DFT results

crystal, symmetry, system, experiment, theory, remark, result
Cd2SiO4, Fddd, -, -, r2SCAN, -, crystal density 6.01 g/cc; E_compound − E_competing phases -13 meV/atom; atomisation energy per atom 4.67 eV atom⁻¹
SnTaO3N, "Amm2, orthorhombic", -, -, r2SCAN, -, net spin moment 0.0 Bohr magnetons per atom
magnesium iron hexahydride, "Fm-3m, cubic", -, density = 2.72 g/cm³, r2SCAN, -, crystal density 2.88 g/cc; E_compound − E_competing phases -132 meV/atom; atomisation energy per atom 2.78 eV atom⁻¹
Y3RuO6, "R-3, rhombohedral", -, -, r2SCAN, without scattering by spins, "a-axis lattice thermal conductivity at room temperature (r2SCAN, phonon BTE) 8.34 W m⁻¹ K⁻¹; lattice thermal conductivity along the b axis at room temperature (BTE, r2SCAN) 8.34 W m⁻¹ K⁻¹; c-axis lattice thermal conductivity at room temperature from the Boltzmann transport equation with r2SCAN 6.23 W m⁻¹ K⁻¹; mean κ_lat at room temperature with no phonon–isotope scattering (r2SCAN phonon BTE) 7.66 W m⁻¹ K⁻¹; maximum directional lattice thermal conductivity at room temperature from the Boltzmann transport equation with r2SCAN 8.34 W m⁻¹ K⁻¹"
lutetium bismuthide, "P-6m2, hexagonal", -, -, r2SCAN, -, formation energy from the elements -0.6 eV atom⁻¹
NaGeTe2, "P2/c, monoclinic", "temperature: 600, bands: hse06, doping: 21", -, "Boltzmann transport with scattering in proportion to the density of states (r2SCAN's bands fitted to HSE06's, with spin-orbit coupling)", -, "thermoelectric power for 10²¹ electrons/cm³ at 600 K assuming a relaxation time inversely proportional to the density of states -3 uV/K; p-type Seebeck coefficient S (p = 10²¹ cm⁻³, T = 600 K, τ⁻¹ ∝ DOS) -17 uV/K"
KNaHg2Sb2Te6, Pmn21, -, -, r2SCANh, -, theoretical band-gap energy 1.7 eV
Ta2V4O9, P-3c1, -, -, r2SCAN+U with independent particles and r2SCAN+U's gap, -, variation of the optical absorption onset with polarisation 0.05 eV; independent-particle electronic dielectric constant 6.57; linear absorption coefficient at a wavelength of 589 nm 22.18 per μm; photovoltaic efficiency limit for an absorber thickness of 50 nm 21.3 %
CoFe4Te4, Pmm2, (110) surface, -, r2SCAN, -, VBM depth below vacuum 5.1 eV
Fe4RuSi5, R-3m, -, -, r2SCAN, -, formation energy from the elements -0.3 eV atom⁻¹
Pb3SbTe2, P-3m1, -, -, r2SCAN+rVV10, -, formation energy from the elements -0.3 eV atom⁻¹
Ge2As2S7, P21/c, -, -, r2SCAN, -, incompressibility 8 GPa
TlPb2, "P-3m1, trigonal", -, -, PBEsol, -, crystal density 11.58 g/cc; E_compound − E_competing phases 5 meV/atom; electronic density of states at the Fermi level N(EF) 0.49 per eV per atom
Zn4BiSb7, P21, temperature: 300, -, r2SCAN+rVV10, -, "maximum directional lattice thermal conductivity at room temperature from the Boltzmann transport equation with r2SCAN 5.36 W m⁻¹ K⁻¹; mean κ_lat at room temperature with no phonon–isotope scattering (r2SCAN phonon BTE) 4.90 W m⁻¹ K⁻¹; Γ_4ph/Γ_total of heat-carrying phonons at room temperature (r2SCAN, BTE) 9.1 %; phonon MFP at 50% of cumulative κL at room temperature from the Boltzmann transport equation with r2SCAN 191.4 nm; a-axis lattice thermal conductivity at room temperature (r2SCAN, phonon BTE) 5.28 W m⁻¹ K⁻¹; lattice thermal conductivity along the b axis at room temperature (BTE, r2SCAN) 4.08 W m⁻¹ K⁻¹"
Cs2HgPdF6, "Fm-3m, cubic", -, -, r2SCAN, -, atomic volume 18 Å3/atom
tungsten(VI) oxide, "Pc, monoclinic", temperature: 300, -, HSE06, -, "lattice thermal conductivity along the most conductive direction at room temperature from the Boltzmann transport equation with HSE06 6.30 W m⁻¹ K⁻¹; Tr(κL)/3 of the isotope-pure crystal at room temperature from the phonon Boltzmann equation with HSE06 4.23 W m⁻¹ K⁻¹; four-phonon scattering rate normalized to the total rate for heat-carrying phonons at room temperature (BTE at the HSE06 level) 7.6 %; phonon mean free path at 50% cumulative lattice thermal conductivity at room temperature (BTE, HSE06) 9.2 nm; a-axis lattice thermal conductivity at room temperature (BTE, HSE06) 6.30 W m⁻¹ K⁻¹; BTE-calculated LTC along the b axis at room temperature using HSE06 3.01 W m⁻¹ K⁻¹"